Calculations on LaGaO3(110) deposited on rhombohedral LaAlO3(0001), fit 3 with r2SCAN+rVV10 yield a work of interfacial separation of 3.93 J/m², a minimum distance across the interface d_min of 1.87 Å and an interface dipole potential step ΔV of -0.230 eV.
Calculations on P2/c MgWO4(110) on I-42d CuBSe2(110) with r2SCAN+rVV10 yield a work of interfacial separation of 0.640 J/m², a minimum distance across the interface d_min of 1.43 Å and an interface dipole potential step ΔV of -0.309 eV.
Calculations on a Ni(001)/tetragonal zirconia-type HfO2(001) stack with r2SCAN+rVV10 (remark: this method failed a lab check: a work of adhesion's change between two substrates) yield a work of separation (WoS) of 1.60 J/m², an adhesion work (no more than twice the surface energy of the metal) of 1.60 J/m² and a Young's contact angle of 117 °.
With HSE06+SOC, we obtain for the In0.625Ga0.375As–Al0.5625Ga0.4375As0.875Sb0.125 heterointerface grown on In0.125Al0.875As(001) a conduction-band offset (Al0.5625Ga0.4375As0.875Sb0.125 minus In0.625Ga0.375As) of 0.908 eV, a valence-band offset (In0.625Ga0.375As minus Al0.5625Ga0.4375As0.875Sb0.125) of 0.278 eV, a calculated Eg(In0.625Ga0.375As) of 0.583 eV and a calculated Eg(Al0.5625Ga0.4375As0.875Sb0.125) of 1.77 eV.